crystal	symmetry	case	method	remark	result
film of orthorhombic GeS(100) on cubic C(111)	-	-	r2SCAN+rVV10	-	shortest nearest-neighbour distance across the interface 1.91 Å
ZrGa	I41/amd	-	r2SCAN	-	work of adhesion W_ad on Cu(001) (r2SCAN) 2.39 J/m^2
film of cubic GaAs(100) on tetragonal Ba2HfS4(001)	-	-	r2SCAN+rVV10	-	ideal work of separation 0.546 J/m^2; shortest nearest-neighbour distance across the interface 2.38 Å; interface dipole barrier 1.91 eV
Ir(001) on Sr-ended SrZrO3(101) (orthorhombic perovskite structure)	-	-	r2SCAN+rVV10	-	interlayer distance at the interface 2.28 Å
film of tetragonal Ta4N5(001) on β-Mn-type Mo3Al2C(100)	-	-	r2SCAN+rVV10	-	ideal work of separation 3.70 J/m^2; shortest nearest-neighbour distance across the interface 1.95 Å; Φ(Ta4N5) − Φ(Mo3Al2C) -1.43 eV
Os(0001) on HfN(001) (rock salt structure)	-	-	r2SCAN+rVV10	-	ideal work of separation 4.05 J/m^2; interfacial work of adhesion (bounded above by 2γ of the metal) 4.05 J/m^2; Young contact angle θ_Y 83.6 °; interlayer distance at the interface 2.48 Å
film of bcc W(100) on sillenite Bi12GeO20(100)	-	-	r2SCAN+rVV10	-	shortest nearest-neighbour distance across the interface 1.82 Å
film of hexagonal K3Bi(10-10) on δ-ZnCl2(100)	-	-	r2SCAN+rVV10	-	ideal work of separation 0.835 J/m^2; shortest nearest-neighbour distance across the interface 2.51 Å; interface dipole barrier -2.00 eV
F-43m GaAs(110) on Fm-3m TmN(100)	-	-	r2SCAN+rVV10	-	ideal work of separation 0.621 J/m^2; shortest nearest-neighbour distance across the interface 2.00 Å; interface dipole barrier 1.38 eV
Mg2CdSe3	Cc	(33-1) surface	r2SCAN	-	γ_surf 0.48 J/m^2
film of tetragonal Ba2ZrO4(001) on tetragonal ZrO2(001)	-	-	r2SCAN+rVV10	-	ideal work of separation 0.371 J/m^2; shortest nearest-neighbour distance across the interface 2.89 Å; interface dipole barrier -0.687 eV
cubic PdMoZr2	Fm-3m	-	r2SCAN	-	atomic volume 18.3 Å3/atom
Cr(110) coating on TiO2(001) (anatase type)	-	-	r2SCAN+rVV10	-	interlayer distance at the interface 1.37 Å
film of hexagonal C(0001) on foordite SnNb2O6(001)	-	-	r2SCAN+rVV10	this method failed a lab check: work of separation	ideal work of separation 0.304 J/m^2
Sn(100) coating on HfO2(001) (baddeleyite type)	-	-	r2SCAN+rVV10	-	interlayer distance at the interface 2.15 Å
trigonal SrMg2As2(0001)/hexagonal MoS2(0001) stack	-	-	r2SCAN+rVV10 with HSE06 band edges	-	valence band lineup (SrMg2As2 measured from MoS2) 1.09 eV; conduction band lineup (SrMg2As2 measured from MoS2) 1.50 eV
Mn6GeSi	P-6m2	-	r2SCAN	-	net spin moment 0.62 μB per atom
hexagonal C(0001)/cubic Rb2S(110) interface, coincidence cell 3	-	-	r2SCAN+rVV10 with HSE06 band edges	this method failed a lab check: a barrier's change between two metals on one substrate	electron injection barrier 2.22 eV; hole injection barrier 0.739 eV
cubic PbS(110)/perovskite PrScO3(001) stack	-	-	r2SCAN+rVV10 with HSE06 band edges	4f levels left out	valence band lineup (PbS measured from PrScO3) 2.02 eV; conduction band lineup (PbS measured from PrScO3) -3.60 eV
rhombohedral KPrS2(10-14)/cubic SrTiO3(100) stack	-	-	r2SCAN+rVV10 with HSE06 band edges	4f levels left out	valence band lineup (KPrS2 measured from SrTiO3) 1.47 eV; conduction band lineup (KPrS2 measured from SrTiO3) 1.21 eV
CsCl-type LiTl(110)/cubic BeS(110) interface	-	-	r2SCAN+rVV10 with HSE06 band edges	this method failed a lab check: a barrier's change between two metals on one substrate	electron injection barrier 1.55 eV; hole injection barrier 2.53 eV
orthorhombic LaInO3(100)/tetragonal BaTiO3(110) stack	-	-	r2SCAN+rVV10 with HSE06 band edges	-	valence band lineup (LaInO3 measured from BaTiO3) -0.160 eV; conduction band lineup (LaInO3 measured from BaTiO3) 0.905 eV
triclinic HfZrO4(110) [baddeleyite (110)]/cubic SrSe(100) stack	-	-	r2SCAN+rVV10 with HSE06 band edges	-	valence band lineup (HfZrO4 measured from SrSe) -2.27 eV; conduction band lineup (HfZrO4 measured from SrSe) 0.159 eV
TaZn–a-Al2O3 interface	-	-	r2SCAN with HSE06 band edges	a learned potential made the glass; doubtful	hole injection barrier 4.41 eV
I-42d ZnSnSb2(101) on I-42d CuGaS2(101)	-	-	r2SCAN+rVV10 with HSE06 band edges	-	valence band lineup (ZnSnSb2 measured from CuGaS2) 1.27 eV; conduction band lineup (ZnSnSb2 measured from CuGaS2) -0.547 eV
film of cubic CuCl(110) on hexagonal BN(0001), coincidence cell 2	-	-	r2SCAN+rVV10	-	ideal work of separation 0.226 J/m^2; shortest nearest-neighbour distance across the interface 3.25 Å; interface dipole barrier 0.0774 eV
LaAlO3/LaAl0.75Sc0.25O3 on BiAl0.75Sc0.25O3(001)	-	-	a dielectric-dependent hybrid with spin–orbit coupling	this method failed a lab check: barrier for electrons	conduction band lineup (LaAl0.75Sc0.25O3 measured from LaAlO3) 0.269 eV
bcc Na(100)/rock-salt KH(100) interface	-	-	r2SCAN+rVV10 with HSE06 band edges	this method failed a lab check: a barrier's change between two metals on one substrate	electron injection barrier 1.02 eV; hole injection barrier 3.48 eV
C49 ZrSi2(010)/orthorhombic PbZrO3(001) interface	-	-	r2SCAN+rVV10 with HSE06 band edges	this method failed a lab check: a barrier's change between two metals on one substrate	electron injection barrier 0.434 eV; hole injection barrier 3.10 eV
single-layer α-In2Se3 (tetrahedral In down)/Sn(100)	-	-	r2SCAN+rVV10 with HSE06 band edges	this method failed a lab check: a barrier's change between two contacts, against spectra	electron injection barrier 0.269 eV; hole injection barrier 1.27 eV
film of orthorhombic Cu2GeTe3(010) on cubic TaN(100)	-	-	r2SCAN+rVV10	-	ideal work of separation 0.883 J/m^2; shortest nearest-neighbour distance across the interface 2.84 Å; Φ(Cu2GeTe3) − Φ(TaN) 1.62 eV
monoclinic Ba2ZnO3(001)/monoclinic Al2O3(100) stack	-	-	r2SCAN+rVV10 with HSE06 band edges	-	valence band lineup (Ba2ZnO3 measured from Al2O3) 0.857 eV; conduction band lineup (Ba2ZnO3 measured from Al2O3) -1.31 eV